First-principles data

Calculations on In2AgPd3Na2 in P-4m2, #115 with r2SCAN meta-GGA yield a bulk modulus of 82 GPa.

With r2SCAN+rVV10, we obtain for MgTe3 in Im-3m a crystal density of 5.75 g/cm³, an energy relative to competing phases of 128 meV atom⁻¹, an atomization energy per atom of 2.74 eV/atom and a DOS(EF) of 0.29 per eV per atom.

Calculations on Cs2SiP2 in Ibam, #72 with DD-r2SCANH with spin-orbit coupling yield a calculated band gap of 2.58 eV.

With at 0 K, r2SCAN+rVV10, we obtain for LaAgSiS4 in I-4 a largest clamped electro-optic coefficient of 3.11 pm/V, a maximum clamped electro-optic figure of merit n³r of 50.1 pm/V and a constant-strain n³r normalised by the permittivity along the field for the most favourable direction of 3.57 pm/V.

With r2SCAN, from the Fermi surface, we obtain for Bi2CoZr6 in P-62m, #189 a mean intraband plasma frequency of 3.09 eV.

With crystal optics for second-harmonic generation (r2SCAN's bands, shifted to HSE06's gap), we obtain for TiZnRb2O4 in I-4, #82 (wavelength: 1064) a walk-off angle ρ for the best phase-matched direction at 1064 nm of 0.4 degrees, an optical anisotropy Δn (1064 nm) of 0.029 and a short-wavelength phase-matching limit of the SHG output of 518 nm.

Calculations on Re2Si in P63/mmc, #194 with DFT (PBEsol) yield a bulk resistivity at room temperature of 38.5 μΩ-cm.

Calculations on BaPd2Bi2 in P4/nmm with r2SCAN+rVV10 yield a volume per atom of 26.1 A^3/atom.